Simulation summary

Calculations on Si2C(110) surface (space group I4_1/amd) (6.9 Å thick layer) with r²SCAN yield an average nearest-neighbour interatomic distance of 1.839 Å, a slab thickness d between the centres of the outermost atoms of 5.391 Å and a min. internuclear distance of 1.722 Å.

With HSE, we obtain for the (110) surface of Ba2CdTeO6 (space group Fm-3m) (8.8 Å film) an average nearest-neighbour interatomic distance of 2.116 Å, a slab thickness d between the centres of the outermost atoms of 8.330 Å and a min. internuclear distance of 1.853 Å.

With GGA-PBEsol, we obtain for ordered Mg0.5Hg0.25Zn0.25Se(100) surface (space group I-42m) (5.9 Å thick layer) an average nearest-neighbour interatomic distance of 2.440 Å, a slab thickness d between the centres of the outermost atoms of 6.116 Å and a min. internuclear distance of 2.311 Å.

Calculations on TiSiGe(001) surface (space group P2/c) (6.3 Å thick layer) with r²SCAN yield an average nearest-neighbour interatomic distance of 2.469 Å, a slab thickness d between the centres of the outermost atoms of 6.177 Å and a min. internuclear distance of 2.357 Å.

Calculations on a two-dimensional structure of InSbO3 (space group R-3) (1L) with r2SCAN+D3(BJ) yield an average nearest-neighbour interatomic distance of 2.014 Å, a z_max − z_min of the atomic positions of 4.227 Å and a unit-cell parameter a of 5.364 Å.

With r²SCAN, we obtain for Pt3Sn(0001) surface (space group P6_3/mmc) (9.2 Å thick layer) an average nearest-neighbour interatomic distance of 2.807 Å, a slab thickness d between the centres of the outermost atoms of 7.123 Å and a min. internuclear distance of 2.799 Å.

Calculations on Ni5As(110) surface (space group C2/m) (8.1 Å thick layer) with r²SCAN yield an average nearest-neighbour interatomic distance of 2.340 Å, a slab thickness d between the centres of the outermost atoms of 6.460 Å and a min. internuclear distance of 2.292 Å.

With r²SCAN, we obtain for Pt2Ni2Cu5Al(100) surface (space group C2) (8.4 Å thick layer) an average nearest-neighbour interatomic distance of 2.505 Å, a slab thickness d between the centres of the outermost atoms of 6.383 Å and a min. internuclear distance of 2.439 Å.

Calculations on the (110) surface of Nb2Rh2InSb (space group I-42d) (4.3 Å film) with r²SCAN yield an average nearest-neighbour interatomic distance of 2.516 Å, a slab thickness d between the centres of the outermost atoms of 2.741 Å and a min. internuclear distance of 2.386 Å.

With r²SCAN, we obtain for Nb5Se4(110) surface (space group I4/m) (20.9 Å thick layer) an average nearest-neighbour interatomic distance of 2.655 Å, a slab thickness d between the centres of the outermost atoms of 18.84 Å and a min. internuclear distance of 2.604 Å.

Calculations on CoPt(110) surface (space group I4_1/amd) (9.2 Å thick layer) with GGA-PBEsol yield an average nearest-neighbour interatomic distance of 2.544 Å, a slab thickness d between the centres of the outermost atoms of 7.761 Å and a min. internuclear distance of 2.511 Å.

With HSE, we obtain for CsNiBr3(11-20) surface (space group P6_3/mmc) (11.1 Å thick layer) an average nearest-neighbour interatomic distance of 2.764 Å, a slab thickness d between the centres of the outermost atoms of 11.03 Å and a min. internuclear distance of 2.503 Å.

Calculations on Li2TlMnBr6(100) surface (space group P-1) (5.2 Å thick layer) with r²SCAN yield an average nearest-neighbour interatomic distance of 2.555 Å, a slab thickness d between the centres of the outermost atoms of 4.208 Å and a min. internuclear distance of 2.441 Å.

Calculations on CeCuOTe(100) surface (space group P4/nmm) (4.0 Å thick layer) with GGA-PBEsol yield an average nearest-neighbour interatomic distance of 2.337 Å, a slab thickness d between the centres of the outermost atoms of 3.285 Å and a min. internuclear distance of 2.221 Å.

With HSE, we obtain for ordered Hg0.2Zn0.8Se0.4Te0.6(11-20) surface (space group R3m) (4.2 Å thick layer) an average nearest-neighbour interatomic distance of 2.509 Å, a slab thickness d between the centres of the outermost atoms of 3.150 Å and a min. internuclear distance of 2.382 Å.

Calculations on ordered PdIn0.5Al0.5(110) surface (space group P4/mmm) (4.3 Å thick layer) with r²SCAN yield an average nearest-neighbour interatomic distance of 2.612 Å, a slab thickness d between the centres of the outermost atoms of 2.364 Å and a min. internuclear distance of 2.526 Å.

Calculations on Sr3SSe2(11-20) surface (space group P-3m1) (8.7 Å thick layer) with HSE yield an average nearest-neighbour interatomic distance of 2.946 Å, a slab thickness d between the centres of the outermost atoms of 6.687 Å and a min. internuclear distance of 2.884 Å.

With GGA-PBEsol, we obtain for Ru2CoNi(11-20) surface (space group P-6m2) (3.9 Å thick layer) an average nearest-neighbour interatomic distance of 2.386 Å, a slab thickness d between the centres of the outermost atoms of 2.415 Å and a min. internuclear distance of 2.325 Å.

Calculations on a (100) film of Y2NBi (about 11 Å thick (on the ordered crystal's own axes), with Al for the outermost Y) with GGA-PBEsol yield an average nearest-neighbour interatomic distance of 2.365 Å, a z_max − z_min of the atomic positions of 9.349 Å and a distance from a substituent to the closest unsubstituted atom of the slab of 1.921 Å.

Calculations on a (11-20) surface slab of TiRhGe (approximately 9 Å thick, indexed in the ordered unit cell, with Co on the outermost Rh sites) with GGA-PBEsol yield an average nearest-neighbour interatomic distance of 2.473 Å, a z_max − z_min of the atomic positions of 6.668 Å and a distance from a substituent to the closest unsubstituted atom of the slab of 2.412 Å.

With GGA-PBEsol, we obtain for TiRuCoGe(110) surface (space group F-43m) (4.2 Å thick layer) an average nearest-neighbour interatomic distance of 2.384 Å, a slab thickness d between the centres of the outermost atoms of 2.225 Å and a min. internuclear distance of 2.335 Å.

With r²SCAN, we obtain for tetragonal rutile VO2(001) surface (4.2 Å thick layer) an average nearest-neighbour interatomic distance of 1.795 Å, a slab thickness d between the centres of the outermost atoms of 2.768 Å and a min. internuclear distance of 1.781 Å.

With GGA-PBEsol, we obtain for a (110) surface slab of Sc5GeS4 (parent-cubic {210} orientation, thickness of about 12 Å, with replacement of the outermost scandium by indium) an average nearest-neighbour interatomic distance of 2.573 Å, a z_max − z_min of the atomic positions of 11.68 Å and a distance from a substituent to the closest unsubstituted atom of the slab of 2.850 Å.

Calculations on Sc3CP(110) surface (space group Cmcm) (10.0 Å thick layer) with r²SCAN yield an average nearest-neighbour interatomic distance of 2.287 Å, a slab thickness d between the centres of the outermost atoms of 8.866 Å and a min. internuclear distance of 2.097 Å.

Calculations on a two-dimensional structure of AuNbS3 (space group P2_1/m) (1L) with r2SCAN+D3(BJ) yield an average nearest-neighbour interatomic distance of 2.364 Å, a z_max − z_min of the atomic positions of 6.088 Å, a unit-cell parameter a of 3.289 Å and a unit-cell parameter b of 7.397 Å.

Calculations on ordered Ba0.5Sr0.5Te(110) surface (space group P4/mmm) (6.8 Å thick layer) with HSE yield an average nearest-neighbour interatomic distance of 3.354 Å, a slab thickness d between the centres of the outermost atoms of 3.549 Å and a min. internuclear distance of 3.266 Å.

Calculations on In2AlAs2Sb(100) surface (space group I-4m2) (6.5 Å thick layer) with HSE yield an average nearest-neighbour interatomic distance of 2.590 Å, a slab thickness d between the centres of the outermost atoms of 5.178 Å and a min. internuclear distance of 2.448 Å.

With GGA-PBEsol, we obtain for a (110) surface slab of TiRu2Si (~15 Å thick, outermost Si replaced by Pb) an average nearest-neighbour interatomic distance of 2.542 Å, a z_max − z_min of the atomic positions of 14.04 Å and a distance from a substituent to the closest unsubstituted atom of the slab of 2.723 Å.

With r²SCAN, we obtain for LiFeCl4(100) surface (space group I-4) (5.6 Å thick layer) an average nearest-neighbour interatomic distance of 2.211 Å, a slab thickness d between the centres of the outermost atoms of 6.710 Å and a min. internuclear distance of 2.131 Å.

Calculations on a two-dimensional structure of TiS2I2 (space group P-1) (1L) with HSE06+D3 yield an average nearest-neighbour interatomic distance of 2.422 Å, a z_max − z_min of the atomic positions of 3.810 Å, a unit-cell parameter a of 7.085 Å and a unit-cell parameter b of 11.82 Å.

Calculations on the (100) surface of Ti3MoN2 (space group C2/m) (8.5 Å film) with r²SCAN yield an average nearest-neighbour interatomic distance of 2.061 Å, a slab thickness d between the centres of the outermost atoms of 6.703 Å and a min. internuclear distance of 2.000 Å.

Calculations on SrPdP(11-20) surface (space group P6_3/mmc) (8.2 Å thick layer) with r²SCAN yield an average nearest-neighbour interatomic distance of 2.592 Å, a slab thickness d between the centres of the outermost atoms of 6.192 Å and a min. internuclear distance of 2.317 Å.